1. trigonal MoWN₂ in No. 156, biaxially strained by +1.5% in the (0001) plane: PET-OMat-S (machine-learned potential) volume 10.4 A^3/atom
2. orthorhombic HfZrO₄ (hafnium zirconate) in No. 65, biaxially strained by -1.5% in the (001) plane: PBEsol first-shell Hf bond distance (max.) 2.080 Å, strain along the (001) plane normal 1.022 %